| crystal | space group | case | functional | remark | result |
|---|---|---|---|---|---|
| amorphous SiBCN with 8% H (modelled as Si28B24N54C8H10) | - | reaction Si-C + NH3 → Si-NH2 + H-C of one molecule with one Si-C bond, at one 1.88 Å bond picked as typical, with the attacked Si bonded to 3 N and 1 C, and the leaving C to 1 B and 3 Si at angles of 77°, 99° and 115° to the bond | transition-state theory on r²SCAN+rVV10 | not checked against measurements; the glass is a bond-switching model; other bonds change too; this glass's gap and easiest reactions may be those of defects; may be several orders of magnitude too high; the highest of 2 saddles; the H passes by way of another atom; a higher saddle may lie on the way; the search may have missed a lower form; counted from a lower form of the glass; no tunnelling or back reaction | log10 per-bond rate (s⁻¹, equilibrated with 1 bar of gas, 25 °C) -49.2 |
| zinc-blende aluminum antimonide | - | C in an interstitial position | DD-RSH-CAM | a lower state may be missing; a charge may not be stable; this method missed its lab check on levels | zero-phonon line for hole capture in charge state -1 1.02 eV |
| monoclinic hafnium oxide | - | Ru dopant on a Hf site, spin magnetic moments of 2 and 1 μB in charge states 0 and -1, respectively | HSE | the host also self-traps holes; from an extrapolated curve; such barriers missed their lab check, and real ones can be far lower | classical barrier for hole capture at charge state -1 (configuration-coordinate diagram) 1.24 eV |
| amorphous SiO2 with an amorphous Al2O3 overlayer | - | Al atom (bonded to 4 O at 1.73 to 1.78 Å; 4.8 Å from the defect's centre; 0.9 Å into the amorphous Al2O3 from the interface) at interstitial H (charge -1; 0.5 Å into the amorphous Al2O3 from the interface) in a stack | PBEsol ΔSCF on HSE06 geometries | atoms' shifts narrowly missed their lab check; one small model of the interface; includes a wider rearrangement of the stack; the frozen core made Al's shifts 12% off in test molecules; not converged with the cell's size | core-level shift (CLS) of Al 2p from its mean binding energy inside the pristine (defect-free) amorphous Al2O3 -0.65 eV; ΔE_init(Al 2p) relative to the mean binding energy inside defect-free a-Al2O3 -0.82 eV |
| Ru(0001), with a quarter layer of O in hcp hollows (2×2) versus methylated amorphous SiO2 (a model of SiOCH), with 2.8 Si-CH3 and 1.4 OH per nm² | - | initial uptake of tricarbonyl(2,3-dimethylbutadiene)ruthenium with no inhibitor, precursor partial pressure 10 Pa | transition-state theory on rev-vdW-DF2//r²SCAN+rVV10 (no better than guessing on published processes) | this method missed its lab check on sticking probabilities; first steps on ideal surfaces, not a film's selectivity; one patch of a glass that a learned potential made; the limits are for a further step that takes 1 s or no time; the slab may have a lower form; this approach missed its lab check on selectivity; uptake on O-covered Ru may be too high; uptake on SiOCH may be too low | lower limit of log10 of the uptake rate on O-covered Ru over that on SiOCH (250 °C) 12.6; lower limit of log10 of the uptake rate on O-covered Ru over that on SiOCH (350 °C) 11.6; upper limit of log10 of the uptake rate on O-covered Ru over that on SiOCH (250 °C) 15; upper limit of log10 of the uptake rate on O-covered Ru over that on SiOCH (350 °C) 14 |
| amorphous mixed oxide of indium, gallium and zinc in the atomic proportions 1:1:2 | - | O atom (bonded to 2 In and 1 Ga; 3.25 Å from the defect) at an O vacancy holding one H (charge +1; as H on metal; the missing O was bonded to 1 In, 1 Ga and 2 Zn; nearest metals In at 2.0 Å, Zn at 2.3 Å, Zn at 2.4 Å, Ga at 2.7 Å and Zn at 3.5 Å) | r²SCAN | not checked against measurements; a learned potential made the glass; includes a lasting rearrangement of the glass; without the cell's charged background, about 0.2 eV higher per unit of positive charge; with the core hole its sign may differ | ΔEB(O 1s, initial state) with respect to the pristine-film O average 0.03 eV; initial-state O 1s core-level shift (CLS) from the same atom's binding energy in the pristine structure -0.07 eV |
| A-type lanthanum oxide | - | interstitial In (In_i) diffusion, path: the lowest for long-range travel within one plane, charge +1 | HSE | not checked against measurements | migration barrier 0.64 eV |
| 5-layer stack of WSe2 in AbA CaC AbA BcB CaC stacking | - | stacking listed bottom to top, anions in uppercase | LDA | not checked against measurements | average electrostatic potential at the atoms of layer 2 relative to those of layer 1 (layers numbered from the bottom) 76.0 mV; average electrostatic potential at the atoms of layer 3 relative to those of layer 2 (layers numbered from the bottom) -63.7 mV; average electrostatic potential at the atoms of layer 4 relative to those of layer 3 (layers numbered from the bottom) -65.5 mV; average electrostatic potential at the atoms of layer 5 relative to those of layer 4 (layers numbered from the bottom) -78.1 mV |
| low-density amorphous InGaZnO4 (5.24 g/cm³) | - | Ga atom (neighbours O at 1.81, 1.84, 1.85 and 1.88 Å; nearest metal Ga at 3.04 Å; 4.34 Å from the defect) at an O vacancy (charge +1; the missing O was bonded to 2 Ga and 1 Zn; nearest metals Ga at 1.7 Å, Ga at 1.8 Å, Zn at 3.3 Å, Ga at 3.9 Å and In at 3.9 Å) | LAK on r²SCAN geometries | not checked against measurements; a learned potential made the glass; the isotropic part lacks core polarization; this form is never the stable one in HSE06 | A_iso(⁶⁹Ga) 86.0 MHz; ⁶⁹Ga hyperfine tensor eigenvalue closest to zero 83.0 MHz; ⁶⁹Ga hyperfine principal value (intermediate in magnitude) 83.0 MHz; ⁶⁹Ga hyperfine coupling Azz (largest-magnitude principal value) 93.0 MHz |
| Ti(CH3)2* → Ti(CH3)* + CH3* on TiSi2(021) (C49, Si-term., a < c < b) | - | - | harmonic transition-state theory on rev-vdW-DF2 | this method missed its lab check on barriers; the path may not begin at the reactant's pose; DFT didn't follow the whole path | log10 of the backward rate constant in site⁻¹ s⁻¹ at 300 °C and unit coverages 6.4 |
| PtAl2 (platinum dialuminide) | Fm-3m, no. 225 | F at a vacancy trap on the Pt sublattice, F coordinated by 2 Al | r²SCAN | - | energy quantum of the softest of the three localised fluorine vibrations with the host held fixed 18 meV; ħω_2 of F in the frozen host (ω1 ≤ ω2 ≤ ω3) 37 meV; energy of the highest of the three local vibrational modes of F in a frozen host lattice 38 meV |
| monoclinic HfO2(010) between TiN(001) electrodes with 3.7 more O per nm² | - | added O atom (bonded to 5 Ti at 2.05 to 2.29 Å; 2.3 Å into the electrode from the electrode's outer plane) at interstitial O (2.3 Å into the electrode from the electrode's outer plane) in a stack | LAK ΔSCF on r²SCAN geometries | atoms' shifts narrowly missed their lab check; one small model of the interface; includes a wider rearrangement of the stack; atoms move off their sites; the shift's zero is unsure by a few tenths of an eV; includes this model's interface dipole | O 1s binding energy minus its mean over atoms 3 to 5.5 Å from the metal in monoclinic HfO2(010) without the defect -0.23 eV |
| Ir_3 cluster adsorbed on Ru(0001) | - | no reaction with the surface | r²SCAN+rVV10 | this method missed its lab check | energy of the heaped or upright form less the flat-lying form 1.80 eV |
| gaseous GeF4(PMe3) | - | name: tetrafluoro(trimethylphosphine)germanium | ωB97M-V//ωB97X-D3(BJ) | - | E_cation(relaxed, weakly bound fragments) − E_cation(neutral geometry) -1.85 eV |
| S in place of one Nb atom in the top plane of the Nb(110) surface | - | S relaxes off the site | BEEF-vdW on rescaled rev-vdW-DF2 geometries | the same calculation in rev-vdW-DF2 missed its lab check on pure metals | substitution energy of S for Nb (S referenced to gas-phase H2S minus H2, Nb to solid Nb) -1.87 eV; E_seg (vs. equivalent site 4.6 Å deep, negative when this site is preferred) -1.61 eV |
| gas-phase dissociative ionization e⁻ + InMe(OH)2 → InMe(OH)⁺ + OH + 2 e⁻ | - | - | ωB97M-V//ωB97X-D3(BJ) | not checked against measurements | thermochemical onset at 0 K 10.40 eV |